[r2SCAN] CuLa₂Ru₂ [No. 71]: density of states at the Fermi level = 0.55 per eV per atom
[r2SCAN] Hf₃Ru₂Ti [No. 123]: density of states at the Fermi level = 0.68 per eV per atom
[r2SCAN] PtRh₄Sc₅ [No. 123]: density of states at the Fermi level = 0.41 per eV per atom
[r2SCAN] In₇Zr₃ [No. 12]: density of states at the Fermi level = 0.44 per eV per atom
[r2SCAN] TiW [No. 57]: density of states at the Fermi level = 1.25 per eV per atom
[r2SCAN+U+rVV10] Ag₆Cl₁₂Mn [No. 148]: density of states at the Fermi level = 0.35 per eV per atom
[r2SCAN] YMg2Cu9 [P63/mmc]: density of states at the Fermi level = 0.39 per eV per atom
[r2SCAN] InPaTc [No. 12]: density of states at the Fermi level = 0.57 per eV per atom
[r2SCAN] FePt₃ [No. 65]: density of states at the Fermi level = 0.70 per eV per atom
[r2SCAN] Ge₃La₃Pt [No. 12]: density of states at the Fermi level = 0.32 per eV per atom
[r2SCAN] Ca₃N₆Pu₂Ta [No. 12]: density of states at the Fermi level = 0.34 per eV per atom
[r2SCAN] Y2Ag2Al3 [C2/m]: density of states at the Fermi level = 0.38 per eV per atom
[r2SCAN+rVV10] AgSe₄Sn₂ [No. 82]: density of states at the Fermi level = 0.34 per eV per atom
[r2SCAN] BIrNi₂ [No. 63]: density of states at the Fermi level = 0.80 per eV per atom
[r2SCAN+rVV10] NbTe₈Ti₄ [No. 12]: density of states at the Fermi level = 0.38 per eV per atom
[r2SCAN] Ca₂Cu₃MgSn₄ [No. 115]: density of states at the Fermi level = 0.38 per eV per atom
[r2SCAN] Ca₂Ge₄Nb₃ [No. 14]: density of states at the Fermi level = 0.56 per eV per atom
[r2SCAN+rVV10] SSn [No. 186]: density of states at the Fermi level = 0.024 per eV per atom
[r2SCAN] Ag₅Au₄Pt [No. 123]: density of states at the Fermi level = 0.28 per eV per atom
[r2SCAN] GaNi₂Zn [No. 123]: density of states at the Fermi level = 0.51 per eV per atom
[r2SCAN] AlAu₂La₂ [No. 12]: density of states at the Fermi level = 0.83 per eV per atom
[r2SCAN] BaRu2B2 [I4/mmm]: density of states at the Fermi level = 0.48 per eV per atom
[r2SCAN] CaCu₂Ga [No. 194]: density of states at the Fermi level = 0.36 per eV per atom
[r2SCAN] Mo₄RuZr₉ [No. 194]: density of states at the Fermi level = 0.78 per eV per atom
[r2SCAN+rVV10] Ni₂SnTe₃ [No. 164]: density of states at the Fermi level = 0.60 per eV per atom
[r2SCAN] AlSc₃ [No. 71]: density of states at the Fermi level = 0.85 per eV per atom
[r2SCAN] B₂Ce₄N₅ [No. 12]: density of states at the Fermi level = 0.59 per eV per atom
[r2SCAN] LaScZn₁₀ [No. 47]: density of states at the Fermi level = 0.33 per eV per atom
[r2SCAN] Cu₃MgZn₉ [No. 12]: density of states at the Fermi level = 0.26 per eV per atom
[r2SCAN] Co2NiAl4 [R-3m]: density of states at the Fermi level = 0.38 per eV per atom
[r2SCAN] Hf4CoNi3 [Pmm2]: density of states at the Fermi level = 0.67 per eV per atom
[r2SCAN] AuPdSe₄ [No. 10]: density of states at the Fermi level = 0.43 per eV per atom